Calculated properties

PtAl2 (Fm-3m), one I atom captured by the Al monovacancy, I coordinated by 4 Pt and 6 Al | DFT-r2SCAN | Bader charge on I: -0.09 e | V_Bader(I): 24.8 Å³